First-principles data

Compound	Case	Method	Remark	Stable charge with the Fermi level at the VBM of Al0.25Ga0.75N [e]	Stable charge with the Fermi level at the CBM of Al0.25Ga0.75N [e]
N-on-O substitution close to the Al2O3/Al0.25Ga0.75N(0001) heterointerface	Al2O3/Al0.25Ga0.75N interface #1 (Ga-polar, (0001)), 2.8 Å on the amorphous Al2O3 side, bonded to 4 Al	DFT-r2SCAN	one site in one model; shallow levels aren't counted; includes a wider rearrangement of the stack; its depth differs with its charge	2	-1